rev-vdW-DF2//r2SCAN+rVV10 gives the reaction [C2H3O2]* + Mo(C6H6)2 → [C2H3O2]Mo(C6H6)* + C6H6 at a full inhibitor layer of acetic acid (bound by AcOH + OH* → C2H3O2* + H2O; 5.4 per nm²), less one molecule per cell, on amorphous Al2O3 with 7.2 OH per nm² (1.11 nm² cell) (remark: not checked against measurements; a lower path may exist; a structure isn't fully relaxed; from a constrained structure, not a true saddle; one patch of a glass that a learned potential made; the constraint may raise the top; the reference layer relaxed to a lower form; the slab has a lower form; the true top may be higher) a ΔE‡ relative to the separated reactants of 1.72 eV.
r2SCAN+rVV10 predicts that the reaction [C5H14NSi]* + Ru(EtCp)2 → EtCp* + [C5H14NSi]Ru(EtCp)* (Ru(EtCp)2 = bis(ethylcyclopentadienyl)ruthenium) at a full inhibitor layer of (dimethylamino)trimethylsilane (bound by SiMe3(NMe2) → SiC5H14N* + ½ H2; 2.0 per nm²) on bare molybdenum(110) (1.54 nm² of surface per supercell) (remark: not checked against measurements; from a constrained structure, not a true saddle) has a ΔE‡ relative to the separated reactants of 3.69 eV and a reaction barrier from the adsorbed state of 4.47 eV.
rev-vdW-DF2//r2SCAN+rVV10 gives the reaction Mo(PhEt)2 → Mo(PhEt)* + PhEt* (Mo(PhEt)2 = bis(ethylbenzene)molybdenum) on clean TiN(100) surface (1.16 nm² of surface per supercell) (remark: r2SCAN+rVV10 missed its lab check on barriers; a structure isn't fully relaxed; from a constrained structure, not a true saddle) a ΔE‡ relative to the separated reactants of 0.21 eV.
rev-vdW-DF2 on r2SCAN+rVV10 geometries predicts that the reaction Mg-O + H2O → Mg-OH + H-O of one molecule with one Mg-O bond in MgSiO3 with an amorphous structure (lowest obtained in a survey of bonds of the same type) (remark: barely checked against measurements; a learned potential made the glass; probably about 0.2 eV too low, to judge by coupled cluster on molecules; the search is unsure in glasses with a metal; the molecule may have easier ways to react; the attacked bond doesn't fully break) has a relative TS energy ΔETS (w.r.t. the gas-phase reactant and guest-free glass) of -0.82 eV.
optB88-vdW//r2SCAN+rVV10 gives the reaction Hf(MeCp)2Me(OMe) → Hf(MeCp)2(OMe)* + Me* (Hf(MeCp)2Me(OMe) = methoxo(methyl)bis(methylcyclopentadienyl)hafnium) at a full inhibitor layer of acetic acid (bound by AcOH → C2H3O2* + ½ H2; 6.7 per nm²) on bare Cu(111) (1.48 nm² cell) (remark: not checked against measurements; a higher saddle may lie on the way; a lower path may exist; an unconfirmed saddle; its electronic state is in doubt; the inhibitors move aside, over an unknown barrier) a ΔE‡ relative to the separated reactants of 1.97 eV, a reaction barrier from the adsorbed state of 2.77 eV and a ΔETS, inhibited minus uninhibited surface, each at its best site of 2.37 eV.
rev-vdW-DF2//r2SCAN+rVV10 predicts that the reaction Mo(MeCp)(CO)2(NO) → Mo(MeCp)(CO)2* + NO* (Mo(MeCp)(CO)2(NO) = dicarbonyl(methylcyclopentadienyl)(nitrosyl)molybdenum) on clean C54-TiSi2(001) surface (1.57 nm² of surface per supercell) (remark: r2SCAN+rVV10 missed its lab check on barriers; from a constrained structure, not a true saddle; the slab has a lower form) has a ΔE‡ relative to the separated reactants of -3.97 eV.
optB88-vdW//r2SCAN+rVV10 gives the reaction Mo(cht)(CO)3 → Mo(cht)(CO)2* + CO (Mo(cht)(CO)3 = tricarbonyl(cycloheptatriene)molybdenum) at a full inhibitor layer of acetic acid (bound by AcOH + OH* → C2H3O2* + H2O; 3.4 per nm²), less one molecule per cell, on amorphous SiO2 surface bearing 4.1 OH groups per nm² (1.45 nm² of surface per supercell) (remark: not checked against measurements; from a constrained structure, not a true saddle; one patch of a glass that a learned potential made; the slab has a lower form) a ΔE‡ relative to the separated reactants of 1.20 eV, a reaction barrier from the adsorbed state of 2.21 eV and a ΔETS, inhibited minus uninhibited surface, each at its best site of 0.79 eV.
optB88-vdW//r2SCAN+rVV10 gives the reaction Mo(MeCp)(CO)2(NO) → O* + C8H7MoNO2* (Mo(MeCp)(CO)2(NO) = dicarbonyl(methylcyclopentadienyl)(nitrosyl)molybdenum) at a full inhibitor layer of acetic acid (bound by AcOH → C2H3O2* + ½ H2; 7.4 per nm²) on bare tungsten(110) (1.48 nm² of surface per supercell) (remark: not checked against measurements; from a constrained structure, not a true saddle; the inhibitors move aside, over an unknown barrier) a ΔE‡ relative to the separated reactants of 3.48 eV and a reaction barrier from the adsorbed state of 4.13 eV.